Computed values

r2SCAN meta-GGA run on Ag12ZnAl3 intermetallic (P4/mmm) finished: density of states at the Fermi energy = 0.29 per eV per atom
r2SCAN meta-GGA run on SrCr6S8 (R-3) finished: average Bader charge of Sr = 1.61 e, average Bader charge of Cr = 1.19 e, average Bader charge of S = -1.09 e
r²SCAN shifted to the HSE06 gap run on thorium tantalum oxide (ThTa4O12) (I4/mmm) finished: lowest photon energy with direct absorption coefficient α_dir ≥ 1 μm⁻¹ = 4.34 eV, computed energy difference ΔE (absorption onset minus band gap) = 0.88 eV, lowest photon energy with direct absorption coefficient α_dir ≥ 10 μm⁻¹ = 4.64 eV, coefficient of direct absorption for 589 nm light = 0.00 per μm, theoretical maximum power conversion efficiency of a 0.5 μm thick solar cell from direct absorption = 0.0 %
HSE06 hybrid DFT run on InPu2Cl6 (P-31m) finished: computed band gap = 0.68 eV
r²SCAN+rVV10 run on Cu3TeS (P21/m) finished: ΔEf = -0.09 eV/atom
r²SCAN+rVV10 run on CaAuBi intermetallic (R3m) finished: mean Ca Bader volume = 14.8 Å3, mean Au Bader volume = 30.8 Å3, mean Bi Bader volume = 35.5 Å3
r²SCAN+U run on K2NpSnCl8 (P2/m) finished: magnetic moment per atom = 0.25 μB/atom
r2SCAN meta-GGA run on Rh2Zn2Al7 intermetallic (C2/m) finished: CIELAB lightness L* = 82, a* coordinate in CIELAB color space = 0.00, b* (CIELAB color) = 0.00, CIELAB chroma C* = 0.00
r2SCAN meta-GGA run on YScGa3 intermetallic (Cmcm) finished: plasma frequency = 2.98 eV, vF,rms = 4.02 ×10⁵ m/s, ρλ = 24.5 ×10⁻¹⁶ Ω m², minimum plasma frequency = 1.96 eV, largest intraband plasma frequency = 3.71 eV, ρ × λ (best axis) = 16.1 ×10⁻¹⁶ Ω m²
r²SCAN+rVV10 shifted to the HSE06 gap run on La2OSe2 (Cmc2_1) finished: long-wavelength refractive index = 2.47, ε_inf = 6.11, index of refraction at 589 nm = 2.63, optical anisotropy Δn in the long-wavelength limit = 0.041, refractive-index anisotropy at 589 nm = 0.035, Abbe number = 11
r2SCAN meta-GGA run on Ba2MgAg4In3 intermetallic (P-4m2) finished: ε1 at 633 nm = -9.9, Im(ε) at 633 nm = 14
r2SCAN meta-GGA run on radium osmium oxide (Ra2Os7O18) (P-1) finished: DOS at EF with SOC = 0.34 per eV per atom
r2SCAN meta-GGA run on TiCo2Zn intermetallic (Fm-3m) finished: titanium 3d occupation number per atom = 3.1, occupied Ti 3d band center relative to the Fermi level = -1.93 eV, cobalt 3d occupation number per atom = 7.9, occupied Co 3d band center relative to the Fermi level = -1.76 eV, zinc 3d occupation number per atom = 9.9, occupied Zn 3d band center relative to the Fermi level = -6.93 eV
HSE06 hybrid DFT run on BaBiAlSe4 (P21/m) finished: computed minimum direct band gap = 2.23 eV, computed band gap including spin-orbit coupling = 1.66 eV, computed direct band gap with SOC = 1.78 eV
r²SCAN+rVV10 run on Fr2RbAt3 (P-3m1) finished: splitting of the top two valence bands = 0.00 eV
r2SCAN meta-GGA run on silver rhodium fluoride (AgRhF5) (C2/c) finished: electron effective mass = 2.80 m_e
r2SCAN meta-GGA run on HfNi6Si4 (P-6m2) finished: average Bader charge of Hf = 1.76 e, average Bader charge of Ni = -0.46 e, average Bader charge of Si = 0.25 e
r2SCAN meta-GGA run on magnesium cobalt antimonide (MgCoSb) (R-3m) (remark: metallic, and in good metals electrons carry most of the heat) finished: B/G = 1.38, longitudinal speed of sound = 4.93 km s⁻¹, transverse elastic wave velocity vt = 3.00 km s⁻¹, vm = 3.31 km s⁻¹, T_Debye = 376 K, glass limit of κ_lat = 0.88 W/(m K)
r2SCAN meta-GGA run on HfMnSb2 (P-3m1) finished: DOS at EF with SOC = 0.35 per eV per atom
r2SCAN meta-GGA run on nickel germanide (Ni2Ge) (P6_3/mmc) finished: ΔEf = -0.23 eV/atom; vs measured: Ni2Ge (Pnma): formation enthalpy -110.1 kJ/mol
r2SCAN meta-GGA run on CuAg5Zn2 intermetallic (Amm2) finished: copper 3d occupation number per atom = 9.8, occupied Cu 3d band center relative to the Fermi level = -2.63 eV, silver 4d occupation number per atom = 9.9, occupied Ag 4d band center relative to the Fermi level = -5.13 eV, zinc 3d occupation number per atom = 10, occupied Zn 3d band center relative to the Fermi level = -7.70 eV
r²SCAN+rVV10 run on Ra2BrCl3 (P-4m2) finished: bromine 4p occupation number per atom = 5.8, bromine 4p band centre (filled states only, valence band top at zero) = -0.67 eV, chlorine 3p occupation number per atom = 5.8, chlorine 3p band centre (filled states only, valence band top at zero) = -1.07 eV
r2SCAN meta-GGA run on magnesium palladium silicide (Mg2Pd3Si) (R-3m) finished: rigidity modulus = 59.3 GPa, Young's modulus of elasticity = 155 GPa, Poisson's ratio (μ) = 0.30, theoretical density = 6.86 g/cm^3, bulk modulus = 131 GPa, AU = 0.45
r2SCAN meta-GGA run on Zr2Au3Zn3 (R3m) finished: zirconium 4d occupation number per atom = 3.6, occupied Zr 4d band center relative to the Fermi level = -2.70 eV, gold 5d occupation number per atom = 9.6, occupied Au 5d band center relative to the Fermi level = -5.33 eV, zinc 3d occupation number per atom = 10, occupied Zn 3d band center relative to the Fermi level = -7.66 eV